First-principles data

Crystal  Case  Functional  Remark  Vacuum-aligned lowest empty level of the slab after reaction and purge of any gaseous product [eV]
a-SiO2 slab with a surface OH concentration of 4.1 per nm²  reaction O-H* + O-Ga(NMe2)2* → (O)2Ga(NMe2)* + HNMe2 (later ligand exchange; following O-H* + Ga(NMe2)3 → O-Ga(NMe2)2* + HNMe2; the grafted Ga is bonded to one O and one OH of the surface), 1.45 nm² cell  HSE06-D3(BJ)//r²SCAN+rVV10  one patch of a glass that a learned potential made; the starting surface has a lower form  -1.97